Computed values

With DFT-PBEsol, we obtain for PtCoNi2Si8 (space group R-3m) (at 6 GPa) a volume of 13 Å³/atom.
Calculations on Ta₅Pd₂ (space group #139) (+3.6% uniaxial strain along [100]) with SCAN yield a calculated band gap of 0.0 eV.
Calculations on chalcopyrite cadmium tin diarsenide (space group #122) (+1% uniaxial strain along [100]) with DFT-r2SCAN yield an energy relative to the unstrained cell of 0.360 meV/atom and a uniaxial stress, positive in tension of 0.462 GPa.
With PET-MAD-S 1.6 (machine-learned potential), we obtain for MgHg2Te3 (space group Imm2) (remark: without LO-TO splitting) a top optical phonon of 246 cm-1.
With vdW-DF2, we obtain for In3P2Sb (space group I4/mmm) (at 3 GPa) a density of states within about 0.2 eV of the Fermi level of 0.656 states/eV per atom.
With r2SCAN+D3(BJ), we obtain for Kr (space group R-3m) (at 8 GPa) a volume of 29 Å³/atom.
With r2SCAN+D3(BJ), we obtain for Ga4Te2SeS (space group Pm) (+2% uniaxial strain along [010], other dimensions held) a calculated smallest direct gap of 0.528 eV.
With EAM (force field), we obtain for Ti₅Mg₃ (space group #65) a volume of 19 Å³/atom.